According to DFT (r2SCAN), interstitial Ta in Ga3AlP4 (P-43m) (an ordered alloy) has a distance from the Ta atom to its nearest neighbour, P (charge +4) of 2.38 Å, a distance from the Ta atom to its nearest neighbour, Ga (charge +2) of 2.59 Å, a distance from the Ta atom to its nearest neighbour, Ga (charge +1) of 2.55 Å, a distance from the Ta atom to its nearest neighbour, Ga (charge 0) of 2.53 Å and a distance from the Ta atom to its nearest neighbour, Ga (charge -1) of 2.51 Å.